crystal & symmetry & case & functional & mean distance from Pd to its 11 nearest neighbours [Å] & mean distance from Au to its 11 nearest neighbours [Å] \\
\hline
PdAuIn3 & P2/c & 2 + 2 superlattice & r2SCAN & 2.933 & 3.017 \\